formula  space group  case  theory  remark  result
L10 PdFe  #123  at p = 7.5 GPa  GGA-PBEsol  -  lowest optical phonon frequency at Γ (imaginary shown as negative) 188.1 cm-1
BiSc$_{2}$LaO$_{6}$  #155  using the LaTi$_{2}$BiO$_{6}$ cell parameters  GGA-PBEsol  -  nearest-neighbor distance averaged over all atoms 2.081 Å; mean bond length between the Sc site and its 6 nearest neighbours 2.030 Å
Bi$_{2}$Pt  #157  -  GGA-PBE  -  density of states within about 0.2 eV of the Fermi energy 0.404 states/eV per atom
TaTiGe$_{2}$Si$_{2}$  #22  -  GGA-PBEsol  -  E$_{form}$ -0.5 eV/atom
Zn$_{2}$LiNa$_{3}$S$_{4}$  #44  +0.8% [100] uniaxial strain  GGA-PBE  doubtful  hole eff. mass (directional harmonic avg.) 1.239 m_e
WHfN$_{2}$  #174  -  PET-OMat-S (machine-learned potential)  -  incompressibility 286 GPa
Ca5Si3  I4/mcm  on the lattice of Sr5Si3  GGA-PBE  -  calculated band-gap energy 0.0 eV
B$_{7}$N$_{6}$Sb  #119  -  SevenNet-l3i5 (machine-learned potential)  -  E$_{form}$ -0.8 eV/atom
ReMoS$_{3}$Se  #156  -  vdW-DF-C09  -  density of states within about 0.2 eV of the Fermi energy 0.561 states/eV per atom; electron spin polarization in an energy window around E$_{F}$ 6.70 %; largest atomic spin magnetic moment 0.236 Bohr magnetons
Sn$_{2}$LaBaO$_{6}$  #155  -  SevenNet-l3i5 (machine-learned potential)  -  lowest optical phonon frequency at Γ (imaginary shown as negative) -118.5 cm-1
TiNi$_{6}$Si$_{2}$  #174  at p = 9 GPa  PET-OMat-S (machine-learned potential)  -  atomic volume 11 A^3/atom
B2 InPd  -  -  GGA-PBE  doubtful  mass density 10.23 g cm⁻³